DFT results

## PdSiS3 (C2/m, monoclinic), under uniaxial strain of -2.25% in the [010] direction, other dimensions fixed
rVV10 results
calculated electronic band gap: 1.04 eV

## Cu2ZnSnSeTe3 (Cm)
optB88-vdW results
calculated electronic band gap: 0.00 eV

## Ba2YAg5S6 (C2/m, monoclinic)
WC results
calculated electronic band gap: 1.08 eV

## KRbCu2ZrTe4 (P2, monoclinic)
AM05 results
calculated electronic band gap: 1.25 eV

## Hf2Pt2Se7Te (P3m1)
HSEsol results
calculated electronic band gap: 0.34 eV

## ZrCuGa2 (P4/nmm, tetragonal)
HSE06 results
calculated electronic band gap: 0.00 eV

## AgGa2PSe2 (I-4m2, tetragonal)
HSE06 results
calculated electronic band gap: 1.34 eV

## VMoP2 (Imm2, orthorhombic)
HSE06 results
calculated electronic band gap: 0.00 eV

## Ti3GeO8 (P-4m2, tetragonal)
HSE06 results
calculated electronic band gap: 5.19 eV

## Cu5Bi (C2/m, monoclinic)
sX-LDA results
calculated electronic band gap: 0.00 eV

## NbZn2Si (P4/mmm, tetragonal)
optB88-vdW results
calculated electronic band gap: 0.00 eV

## Zr2Fe2Al (Immm, orthorhombic), -1.5% [100] uniaxial strain
PBEsol results
calculated electronic band gap: 0.00 eV

## CdGaAlSe3Te (P1, triclinic)
GW (G₀W₀@r2SCAN) results
calculated electronic band gap: 2.88 eV

## MgCdO2 (I-42d, tetragonal), under 12 GPa pressure
HSE06 results
calculated electronic band gap: 2.97 eV

## Si7C (P-4m2, tetragonal), biaxial ε∥ = -0.5%, (001) plane
HSE06 results
remark: doubtful
calculated electronic band gap: 0.28 eV

## Al2SeSBr2 (P-1, triclinic), lattice parameters set to Al2SeSCl2 values
HSE12+SOC results
calculated electronic band gap: 4.49 eV

## Ra3SrO4 (Cmmm, orthorhombic)
optB86b-vdW results
calculated electronic band gap: 1.80 eV

## 2H-tantalum disulfide (P63/mmc, hexagonal), -1.5% [1-100] uniaxial strain
HSEsol+SOC results
calculated electronic band gap: 0.00 eV

## MgSn2As2 (C2/m, monoclinic)
HSE12s results
calculated electronic band gap: 0.00 eV

## RbCa2Cl5 (Immm)
HSE06 results
calculated electronic band gap: 6.21 eV

## PbHg2MgTe4 (I-4, tetragonal)
HSE06 results
calculated electronic band gap: 1.30 eV

## zinc-blende ZnS
HSE06 results
calculated electronic band gap: 3.23 eV
experiment: band gap 3.6 eV (β, 0 K)

## HfZrSnS6 (R3, rhombohedral)
SG4 results
calculated electronic band gap: 0.46 eV

## CdZn4S4Se (R3m, rhombohedral)
PBEsol results
calculated electronic band gap: 0.73 eV

## AlB2-type hafnium diboride
HSE12s+SOC results
calculated electronic band gap: 0.00 eV
experiment: band gap 0 eV (a metal, no gap)

## NbRuP (F-43m, cubic)
HSE06 results
calculated electronic band gap: 0.95 eV

## Sc2TiN2 (Immm)
HSE06 results
calculated electronic band gap: 0.00 eV

## chalcopyrite ZnSnAs2 (I-42d), -2.4% uniaxial strain along [001]
WC results
calculated electronic band gap: 0.00 eV
experiment: unstrained ZnSnAs2 (I-42d): band gap 0.73 eV

## TiTaNb2N4 (P4mm, tetragonal), lattice parameters set to HfTaNb2N4 values
OFR2 results
calculated electronic band gap: 0.00 eV

## Mg2SnGeN4 (Pmn21, orthorhombic), -1.5% [100] uniaxial strain
DD-RSH-CAM results
calculated electronic band gap: 3.37 eV

## La4C3 (I-43d, cubic)
HISS results
calculated electronic band gap: 0.93 eV

## LaPdSi (P-6m2, hexagonal)
HISS+SOC results
calculated electronic band gap: 0.00 eV